Simulation summary

| Formula | Case | Functional | Remark | Thermochemical threshold energy at 0 K [eV] |
|---|---|---|---|---|
| the gas-phase dissociative ionization e⁻ + CFBrI → CFBr⁺ + I + 2 e⁻ | - | CCSD(T)//ωB97X-D3(BJ) | not checked against measurements | 11.08 |
| gas-phase dissociative ionization e⁻ + Ta(NtBu)F2 → TaF2 + NtBu⁺ (rearranged) + 2 e⁻ | - | B2GP-PLYP-D3(BJ)//ωB97X-D3(BJ) | not checked against measurements; a ground state's spin is unsure | 12.26 |
| gas-phase dissociative ionization e⁻ + AcOnBu → CH3CH2CH2CH2O + CH3CO⁺ + 2 e⁻ | parent molecule: butyl acetate | ωB97M-V//ωB97X-D3(BJ) | - | 11.10 |
| gas-phase dissociative ionization e⁻ + CuCp(OH2) → Cu(OH2) + Cp⁺ + 2 e⁻ | - | ωB97M-V//ωB97X-D3(BJ) | not checked against measurements | 11.33 |
| the gas-phase dissociative ionization e⁻ + ZrFCl → ZrF⁺ + Cl + 2 e⁻ | - | B2GP-PLYP-D3(BJ)//ωB97X-D3(BJ) | not checked against measurements | 11.91 |
| electron-induced heterolysis Ge(NH2)2 → Ge(NH2)⁺ + NH2⁻ in the gas phase | - | B2GP-PLYP-D3(BJ)//ωB97X-D3(BJ) | not checked against measurements | 9.75 |
| gas-phase ion-pair formation e⁻ + RuEt(CO)2 → Ru(CO)2⁻ + C2H5⁺ + e⁻ | - | PBE0-D3(BJ)//ωB97X-D3(BJ) | not checked against measurements | 9.34 |
| gas-phase dissociative electron attachment e⁻ + SnH3(OiPr) → SnH2(OiPr) + H⁻ | - | B2GP-PLYP-D3(BJ)//ωB97X-D3(BJ) | not checked against measurements | 2.53 |
| gas-phase dissociative electron attachment e⁻ + TaEtCl3 → TaEtCl2 + Cl⁻ | - | ωB97M-V//ωB97X-D3(BJ) | not checked against measurements; a ground state's spin is unsure | 1.11 |
| the gas-phase dissociative ionization e⁻ + IrOBr → IrBr⁺ + O + 2 e⁻ | - | B2GP-PLYP-D3(BJ)//ωB97X-D3(BJ) | not checked against measurements | 14.32 |
| formation of the SiCl⁺/F⁻ ion pair in electron collisions with free SiFCl molecules | - | CCSD(T)//ωB97X-D3(BJ) | not checked against measurements | 10.30 |
| the gas-phase ion-pair formation e⁻ + SiF3(OAc) → SiF2(OAc)⁺ + F⁻ + e⁻ | - | PBE0-D3(BJ)//ωB97X-D3(BJ) | not checked against measurements | 9.99 |
| the gas-phase dissociative ionization e⁻ + POBr3 → POBr2 + Br⁺ + 2 e⁻ | - | ωB97M-V//ωB97X-D3(BJ) | not checked against measurements | 14.47 |
| the gas-phase dissociative electron attachment e⁻ + Si(NC4H8) → Si + NC4H8⁻ | ligand: pyrrolidino | CCSD(T)//ωB97X-D3(BJ) | not checked against measurements | 3.28 |
| H-loss channel forming BCl⁻ in DEA to gaseous BHCl | - | B2GP-PLYP-D3(BJ)//ωB97X-D3(BJ) | not checked against measurements | 2.83 |
| O-loss channel forming TiBr⁻ in DEA to gaseous TiOBr | - | ωB97M-V//ωB97X-D3(BJ) | not checked against measurements | 5.68 |